{"compound": "gas-phase reaction e + AsOI2 → AsOI + I⁺ + 2e", "method": "r2SCAN-D4//ωB97X-D3(BJ)", "remark": "not checked against measurements", "reaction threshold energy from thermochemistry at 0 K [eV]": 11.05}